Computed values

## a Si dangling bond (backed by two O and one Si) near the interface of SiO2 on Si0.75Ge0.25(110) strained to Si, 1.4 Å into the amorphous SiO2 from interface 1, total charge 0, reaction: Si-F + H2O → Si-OH + HF
HSE06 + transition-state theory with a kT/h prefactor results
remark: one path at one site in one model; an end point may not be fully relaxed; not checked against measurements
log10 of the ZPE-corrected reverse rate constant in s⁻¹ at 125 °C: 1.4
log10 of the ZPE-corrected reverse rate constant in s⁻¹ at 400 °C: 6.3

## unsaturated bond on a Si atom bonded to three other Si atoms, close to the interface of HfO2 on Si(001), 0.6 Å into the Si from interface 1, the upper (001) face of Si against HfO2, total charge 0, reaction: Si• + HCl → Si-Cl + H
r2SCAN+rVV10 + transition-state theory with a kT/h prefactor results
remark: one path at one site in one model; the bonds that change differ from those named; the released atom ends up bonded, not free; more than one step, with one saddle converged; not checked against measurements
log10 of the ZPE-corrected reverse rate constant in s⁻¹ at 125 °C: -3.6
log10 of the ZPE-corrected reverse rate constant in s⁻¹ at 400 °C: 3.4

## dangling bond of O3≡Si• type near the Si(001)/SiO2 interface, 3.1 Å into the amorphous SiO2 from interface 1, total charge 0, reaction: Si• + HF → Si-F + H
RPBE + transition-state theory with a kT/h prefactor results
remark: one path at one site in one model; the products have a lower arrangement; not checked against measurements
log10 of the ZPE-corrected reverse rate constant in s⁻¹ at 125 °C: -5.8
log10 of the ZPE-corrected reverse rate constant in s⁻¹ at 400 °C: 2.1

## a Si dangling bond (backed by three O) near the interface of SiO2 on Si0.5Ge0.5(001) strained to Si, 3.6 Å into the amorphous SiO2 from interface 2, total charge 0, reaction: Si-F + H2O → Si-OH + HF
HISS + transition-state theory with a kT/h prefactor results
remark: one path at one site in one model; the products have a lower arrangement; not checked against measurements
log10 of the ZPE-corrected reverse rate constant in s⁻¹ at 125 °C: 5.5
log10 of the ZPE-corrected reverse rate constant in s⁻¹ at 400 °C: 8.7

## threefold-coordinated Si atom bonded to two Si and one O, close to the HfSiO4/Si(001) interface, 0.7 Å into the Si from interface 1, the upper (001) face of Si against HfSiO4, total charge 0, reaction: Si-H + H′2 → Si-H′ + HH′
r2SCAN + transition-state theory with a kT/h prefactor results
remark: one path at one site in one model; the products have a lower arrangement; the same calculation in HSE06 missed its lab check
log10 of the ZPE-corrected reverse rate constant in s⁻¹ at 125 °C: -11.1
log10 of the ZPE-corrected reverse rate constant in s⁻¹ at 400 °C: -1.1